Simulation summary

Crystal	Space group	Method	Result
ScTeBr	Pmmn	r2SCAN+rVV10	field gradient Vzz (Br) -12.1 ×10²¹ V/m²; field gradient's asymmetry (Br) 0.33; quadrupole coupling size (Br) 90.1 MHz; highest NQR line (Br) 45.9 MHz
MgTiN2	I41/amd	r2SCAN meta-GGA	mean electron effective mass 0.33 electron masses
Cu2PuO2(PO4)2	C2/m	r2SCAN+U	energy above hull 0.0 meV/atom; density 5.03 g/cm³; formation energy with spin-orbit coupling -2.213 eV/atom
Ac2SiCl2	P-3m1	r2SCAN+rVV10	distance to the next valence band 0.00 eV
Tl2Cr3Se6	C2/m	r2SCAN meta-GGA	site moments (Tl) -0.03 μB
Sc2Pd3	Cmcm	r2SCAN meta-GGA	shear modulus 28.6 GPa; Young's modulus 79.8 GPa; Poisson ratio 0.39; density 7.94 g/cm³; hydrostatic bulk modulus 126 GPa; universal anisotropy index 2.6
ordered SrI1.5Cl0.5	C2/m	r2SCAN + spin-orbit coupling	valence spin splitting 0.00 meV; valence spin splitting coefficient α 0.00 eV Å; conduction spin splitting 0.00 meV; conduction spin splitting coefficient α 0.00 eV Å
Mg2MoRh5B2	P4/mbm	r2SCAN meta-GGA	quadrupole coupling size (Mo) 5.45 MHz; highest NQR line (Mo) 1.64 MHz; field gradient Vzz (B) 0.18 ×10²¹ V/m²; field gradient's asymmetry (B) 0.45; quadrupole coupling size (B) 0.180 MHz; highest NQR line (B) 0.093 MHz